fluorite-type PtAl2 in Fm-3m, (111) surface / PET-MAD, on structures that it relaxed and DFT didn't (remark: on (111), with the saddle 0.40 eV below the gas) / H2O dissociation barrier starting from the gas-phase molecule, with energies and relaxed structures from a machine-learned interatomic potential 0.00 eV